Computed values

formula	symmetry	system	functional	distance between the Ga-N neighbours that the load stretches most (at 0% compressive strain) [Å]	distance between the Ga-N neighbours that the load stretches most (at 0.8% compressive strain) [Å]	distance between the Ga-N neighbours that the load stretches most (at 2% compressive strain) [Å]	distance between the Ga-N neighbours that the load stretches most (at 4% compressive strain) [Å]	distance between the Ga-N neighbours that the load stretches most (at 6% compressive strain) [Å]	distance between the Ga-N neighbours that the load stretches most (at 8% compressive strain) [Å]
GaN	P6_3mc	wurtzite, uniaxial compression along [2-1-10], all other stress components relaxed	r2SCAN	1.949	1.947	1.945	1.942	1.939	1.935